{"compound": "the reaction SiCl4* → SiCl3* + Cl* on Si-terminated tetragonal WSi2(112) precovered with 14.5 Si per nm²", "system": "1.24 nm² cell", "method": "harmonic transition-state theory on r2SCAN+rVV10//rev-vdW-DF2", "remark": "the same calculation in rev-vdW-DF2 missed its lab check on clean surfaces' barriers; an adsorbed state may be short-lived; the search may have missed a lower arrangement of the layer; the saddle is mainly another motion than the bond's breaking", "log10 k_fwd (s⁻¹) at 200 °C": 6.9, "log10 k_fwd (s⁻¹) at 300 °C": 7.8, "log10 k_fwd (s⁻¹) at 400 °C": 8.5}
{"compound": "4H-SiC", "space_group": "P63mc", "system": "Ta_{i} defect, 4H structure, net charge +3", "method": "r²SCAN", "distance from Ta to each of its 4th through 5th closest C neighbors [Å]": 2.33, "radial spring constant between tantalum and the 4th to 5th closest carbon atoms [eV/Å²]": 4.1, "2nd to 3rd shortest Ta–Si interatomic distance [Å]": 2.43, "Ta–Si stretching force constant for the 2nd to 3rd nearest Si atoms [eV/Å²]": 12.2, "distance from Ta to each of its 4th through 5th closest Si neighbors [Å]": 2.50, "radial spring constant between tantalum and the 4th to 5th closest silicon atoms [eV/Å²]": 10.4}
{"compound": "(101) face of α-cristobalite (SiO2) bearing 4.9 single silanols (≡Si–OH) per square nanometre", "system": "reaction In-O-H* + SiMe3(NMe2) → In-O-SiMe3* + HNMe2 (next cycle's ligand exchange; following O-H* + InMe3 → O-InMe2* + CH4 and then O-InMe2* + H2O → O-InMe(OH)* + CH4 and then O-InMe(OH)* + H2O → O-In(OH)2* + CH4; the grafted In is bonded to one O and one OH of the surface), in-plane supercell area of 1.63 nm²", "method": "HSE06-D3(BJ)//r2SCAN+rVV10", "remark": "the saddle covers only a later part of the step; the starting surface has a lower form", "calculated transition-state bandgap of the thin slab with surface states included [eV]": 4.71}
{"compound": "bixbyite In2O3", "space_group": "Ia-3", "system": "C on O's site next to Mo on In's site, charge +3, on the In site with 6 O at 2.18 Å, atom: Mo with 1 C at 1.82 Å and 5 O at 2.02 to 2.13 Å, part of the defect", "method": "PBEsol ΔSCF on r2SCAN geometries", "remark": "such values missed their lab check, which had only other elements; less sure, as charge may have moved towards the hole", "ΔE_B(Mo 3d) relative to Mo_In (q = +3) [eV]": -2.07}
{"compound": "Si(110), with one H on each top Si atom", "system": "etch step I2(g) → I (on the site's neighbour I) + I (on the site's neighbour Si), with the surface's Si-Si (the named bond) parted (the first reaction of I2 near the Si-Si chain bond of (*Si)(*SiH)SiI2; once the site has reacted with 1 HI), 1.25 nm² cell", "method": "HSE06-D3(BJ)//r2SCAN+rVV10 with a ωB97M-V cluster correction", "remark": "not checked against measurements", "reactant adsorption energy (negative if bound) [eV]": -0.51}
{"compound": "amorphous TiSi2O6", "system": "reaction Si-O + H2O → Si-OH + H-O of one molecule with one Si-O bond, at one 1.61 Å bond picked as typical, with the attacked Si bonded to 4 O, and the leaving O to 1 Si and 1 Ti at an angle of 139° to the bond", "method": "rev-vdW-DF2 on r2SCAN+rVV10 geometries", "remark": "the same calculation in r2SCAN+rVV10 missed its lab check on reaction energies; a learned potential made the glass; other bonds change too; the search is unsure in glasses with a metal; the attacked bond doesn't fully break; counted from a lower form of the glass", "energy of the product minus that of the free molecule plus the empty glass [eV]": 0.21}
{"compound": "F in a subsurface interstitial site below the Ni-terminated (100) face of Ni2Si in the δ phase", "system": "with b < a < c, 5.7 F/nm² adsorbed layer (3 per cell), its most weakly bound atom at the lowest-energy site 2.15–4.3 Å deep, the rest of the layer staying on the surface", "method": "RPBE on rescaled rev-vdW-DF2 geometries", "remark": "the same calculation in rev-vdW-DF2 missed its lab check on pure metals; metastable, as a structure with a displaced host atom lies over 1 eV lower", "energy difference ΔE with respect to F at the surface adsorption site [eV]": 4.44}
{"compound": "LaF3(0001)", "system": "ligand transfer F* + Ga(NMe2)3 → NMe2* + GaF(NMe2)2, which hands NMe2 to a top La atom (originally bonded to 9 F), 1.33 nm² cell", "method": "transition-state theory on ωB97M-V//r2SCAN+rVV10", "remark": "r2SCAN+rVV10 missed its lab check on barriers; a higher saddle may lie on the way; a lower path may exist; the products lie above the transition state", "log10 of the unimolecular rate constant in s⁻¹ at 150 °C, adsorbed state to transition state": -7.2, "log10 of the unimolecular rate constant in s⁻¹ at 250 °C, adsorbed state to transition state": -3.3, "log10 of the unimolecular rate constant in s⁻¹ at 350 °C, adsorbed state to transition state": -0.6}
{"compound": "a-Ga-Zn-O (cation ratio Ga:Zn = 5:1)", "system": "Ga atom (neighbours O at 1.82, 1.86 and 1.88 Å; H at 1.55 Å; nearest metal Ga at 3.14 Å; 1.55 Å from the defect) at an O vacancy holding one H (charge +1; as H on metal; the missing O was bonded to 3 Ga; nearest metals Ga at 1.8 Å, Ga at 2.3 Å, Ga at 3.1 Å, Zn at 3.1 Å and Ga at 3.5 Å)", "method": "r²SCAN", "remark": "such values missed their lab check; a learned potential made the glass", "C_Q(⁷¹Ga) [MHz]": -24.4, "EFG asymmetry parameter η": 0.18}
{"compound": "Cu at the Σ7(321)[-111] symmetric tilt GB in fcc Ir", "system": "taking the place of iridium atoms, 3.62 solute atoms per square nanometre", "method": "r2SCAN + Landauer transport", "remark": "this method missed its lab check on pure metals' clean boundaries; may not be converged", "ΔRA relative to the clean boundary [fΩ m²]": 0.163, "area-specific resistance [fΩ m²]": 0.918, "mean probability of electron backscattering at the interface [%]": 64.8, "Landauer conductance divided by cross-sectional area [×10¹⁵ S/m²]": 0.7057}
{"compound": "bilayer of GaSe-type GaInSe2 (Se-Ga-In-Se from the bottom) on SnSe2 in AbC BccB stacking", "system": "stacking order: bottom → top, anions: uppercase, in-plane lattices: strained to match", "method": "rev-vdW-DF2", "remark": "not checked against measurements", "valence-band maximum (VBM) vs. vacuum above the slab [eV]": -6.087, "conduction band minimum relative to the top vacuum level [eV]": -5.637}
{"compound": "corundum (Al2O3)", "system": "C_{Al}-Cl_{O} complex, charge +1, C1 symmetry, local vibrational mode: the 3rd highest of 3", "method": "RPBE at r2SCAN's lattice", "remark": "its lab check passed, but had no case like this; may lie within the host's longitudinal optical band", "harmonic vibrational frequency [cm^-1]": 886}
{"compound": "Pt2Si (platinum silicide)", "space_group": "I4/mmm", "system": "fully relaxed (011)[11-1] shear deformation", "method": "r²SCAN", "remark": "past the peak, where the crystal may have given way", "d(Pt–Pt) (most elongated Pt–Pt bond, shear strain γ = 5.7%) [Å]": 2.855}
{"compound": "layered hexagonal GaN alloyed with Zn and W (25% and 8.33% of the cation sublattice, respectively), flat layers imposed", "system": "0 GPa, Ga32Zn12W4N48 quasirandom supercell, single configuration", "method": "GGA-PBEsol", "remark": "not checked against measurements", "a-axis lattice parameter [Å]": 3.339, "lattice parameter c [Å]": 4.756}
{"compound": "isolated Sn adatom on the bare TiC(100) surface", "system": "unreacted with the surface", "method": "RPBE", "remark": "the same calculation in r2SCAN+rVV10 missed its lab check", "adatom binding energy E_b, free-atom reference (positive = bound) [eV]": 2.16}
{"compound": "cerium-doped, cation-deficient Zn0.67Mg0.33O, hexagonal BN-like polymorph with planarity enforced, 2.08% dopant and 2.08% compensating vacancies on cation sites", "system": "0 GPa, Zn30Mg16CeO48 quasirandom supercell, single configuration", "method": "HSE06 on r2SCAN+rVV10 geometries", "remark": "this method missed its lab check", "calculated VBM–CBM gap (counting any defect levels) [eV]": 3.2}
{"compound": "Ru(0001), with a full layer of H in fcc hollows", "system": "F atom (bonded to C; one of 2 alike) of intact adsorbed CF2, coverage 0.99 per nm²", "method": "r2SCAN on r2SCAN+rVV10 geometries", "remark": "at best metastable, as a reacted form is lower; a bond of the surface opens", "ground-state QTAIM charge of F [e]": -0.67, "Bader charge on F in the core-hole state, including the charge of the hole [e]": 0.02, "Bader electron gain ΔN of the adsorbate in response to core ionization (overestimates the transferred charge)": 0.62, "range (max − min) of F 1s shifts over like atoms in the initial-state approximation [eV]": 0.14}
{"compound": "Si2H6 adsorbed on Ru/Si-terminated CsCl-type RuSi(110) precovered with 6.2 CO per nm²", "system": "0.97 nm² cell", "method": "r2SCAN+rVV10//rev-vdW-DF2", "remark": "the same calculation in rev-vdW-DF2 missed its lab check on clean surfaces; an adsorbate has partly split; an adsorbed state may be short-lived; it may split as it lands", "adsorption energy ΔE_ads (exothermic negative) [eV]": -0.95, "ΔE_ads relative to the clean surface (positive = weaker adsorption) [eV]": 2.19}
{"compound": "amorphous In-Ga-Zn oxide (In:Ga:Zn = 2:1:3)", "system": "O atom (bonded to 1 In, 1 Ga and 1 Zn; 3.81 Å from the defect) at an O vacancy (charge 0; the missing O was bonded to 3 In and 1 Zn; nearest metals Zn at 1.9 Å, In at 1.9 Å, In at 2.1 Å, In at 2.3 Å and Ga at 3.3 Å)", "method": "r²SCAN", "remark": "not checked against measurements; a learned potential made the glass; with the core hole its sign may differ", "initial-state ΔBE(O 1s) vs. the O mean in the defect-free film [eV]": -0.13, "defect-induced initial-state shift in the O 1s binding energy of the same atom [eV]": -0.08}
{"compound": "hydroxylated rutile SnO2(110), with 4.7 terminal OH and 4.7 bridging OH per nm²", "system": "ordered monolayer of the silanetriol C6H8O3Si (O-H* + R-Si(OH)3 → O-Si(OH)2R* + H2O, R = phenyl), 4.66 molecules per nm², 2 per cell", "method": "rev-vdW-DF2", "remark": "this kind of calculation missed its lab check; sensitive to the slab's thickness; the silanes aren't cross-linked; includes a rearrangement of the surface", "adlayer thickness from the outermost atom of the uncoated surface to that of the adsorbates, disregarding hydrogen [Å]": 5.7}
{"compound": "MgO (magnesium oxide)", "system": "Ag_{Mg} defect, μ_tot(q = +1) = 2 μB, μ_tot(q = 0) = 1 μB", "method": "HSE06 + one-dimensional multiphonon theory", "remark": "other routes probably dominate; depends on where the coupling is taken; such values missed their lab check badly, and real capture can be far faster", "direct multiphonon-emission cross section for valence-band hole capture at 300 K, q = 0 [cm²]": 1.6e-19, "direct multiphonon-emission cross section for valence-band hole capture at 150 K, q = 0 [cm²]": 1.9e-19, "direct multiphonon-emission cross section for valence-band hole capture at 450 K, q = 0 [cm²]": 1.6e-19, "direct multiphonon hole capture coefficient at 300 K for the defect in charge state 0 [cm³/s]": 1.2e-12, "apparent activation energy E_σ for hole capture at charge 0, from the cross-section near 300 K [eV]": 0.00}
{"compound": "initially bare Ge(100), with buckled dimers (p(2×2)), then modified (added HF: 6.3 per nm²)", "system": "recoil ejection of HF from the surface, kick along the outward normal to the group HF as a whole, which has no covalent bonds to the surface and whose F is outermost, 1.28 nm² cell at 0 K", "method": "HSE06 on r2SCAN geometries", "remark": "the same calculation in r2SCAN missed its lab check on differences between elements' cohesive energies", "energy required to fully detach neutral HF without re-optimisation of either fragment [eV]": 1.07}
{"compound": "h-BN", "space_group": "P63/mmc", "system": "O_{N} defect, μ_tot(q = +1) = 0 μB, μ_tot(q = 0) = 1 μB", "method": "r²SCAN", "remark": "from an extrapolated curve; such values missed their lab check", "structural relaxation energy of the q = 0 state from the atomic positions of the q = +1 state [eV]": 1.01, "Huang–Rhys factor in charge state 0, starting from the geometry of charge state +1": 20}
{"compound": "Al2O3 on InGa3Zn2O8 (both amorphous)", "system": "In atom (bonded to 6 O at 2.06 to 2.41 Å; 2.3 Å from the defect's centre; 5.4 Å into the amorphous InGa3Zn2O8 from the other interface) at an O vacancy (charge 0; 6.5 Å into the amorphous InGa3Zn2O8 from the interface) in a stack", "method": "r2SCAN ΔSCF on HSE06 geometries", "remark": "atoms' shifts narrowly missed their lab check; one small model of the interface", "In 3d chemical shift from the average binding energy in the bulk-like region of the amorphous InGa3Zn2O8 in the absence of the defect [eV]": 0.21}